r2SCAN+rVV10 run on Rb2CuRhBr6 (Fm-3m) finished: formation energy = -1.1 eV per atom
vdW-DF3-opt2 run on AsHgO3 (P-31m, No. 162) finished: formation energy = -1.0 eV per atom
r2SCAN+rVV10 run on CaCl6EuSn (P312, No. 149) (remark: the magnetic order is undecided) finished: magnetic moment = 0.8 μB per atom
PBE with independent particles and HSE06's gap run on HgK2S4Si (I-4, No. 82), gap: HSE06, wavelength: 1064, thickness: 500 finished: electronic permittivity by independent particles = 4.79
DFT (r2SCAN) run on Ge2N2O (Cmc21, No. 36), temperature: 300 finished: lattice thermal conductivity in its best direction at 300 K by the Boltzmann equation in r2SCAN = 48.55 W/(m K), mean lattice thermal conductivity with one isotope of each element at 300 K by the Boltzmann equation in r2SCAN = 43.25 W/(m K), share of the heat-carrying phonons' scattering that is by four-phonon collisions at 300 K by the Boltzmann equation in r2SCAN = 8 %, free path beyond which half of the heat is carried at 300 K by the Boltzmann equation in r2SCAN = 228.9 nm
r2SCAN, from the optical spectrum run on Ca3Hg4Mg (Im-3m, No. 229) finished: plasma energy of the free electrons = 6.60 eV
HSE06+D3 run on BrCdSbSr (P-3m1, No. 164) finished: magnetic moment = 0.0 μB per atom
anisotropic Eliashberg theory in r2SCAN run on SrPtSb-type AsBaPt finished: superconducting temperature by anisotropic Eliashberg theory in r2SCAN = 4.6 K